With DFT (r2SCAN), we obtain for omega-phase Nb a density of states within about 0.2 eV of the Fermi level of 0.942 states/eV per atom and a mean Fermi velocity of 4.893 10⁵ m/s.
With r2SCAN+rVV10, we obtain for Cu3In (I4/mmm) (on the lattice of Cu3Al) a density of states within about 0.2 eV of the Fermi level of 0.265 states/eV per atom and a mean Fermi velocity of 12.02 10⁵ m/s.